Computed values

MgCoO2 in P21/m, no. 11 / r2SCAN+U+rVV10 / mass per unit volume 5.08 g/cm³ / signed distance to the hull of all other phases (positive above) 5 meV atom⁻¹
Fe6AlGe in R-3m, no. 166 / r2SCAN / mass per unit volume 7.52 g/cm³ / signed distance to the hull of all other phases (positive above) 50 meV atom⁻¹ / E_coh per atom 4.51 eV per atom / DOS(EF) 0.94 per eV per atom
NaCuAu in Imma / r2SCAN+rVV10 / mass per unit volume 9.17 g/cm³ / E_coh per atom 3.19 eV per atom / DOS(EF) 0.244 per eV per atom
LiRh2Sb in Fm-3m, no. 225 / r2SCAN / mass per unit volume 9.62 g/cm³ / signed distance to the hull of all other phases (positive above) -94 meV atom⁻¹ / E_coh per atom 4.37 eV per atom / DOS(EF) 0.43 per eV per atom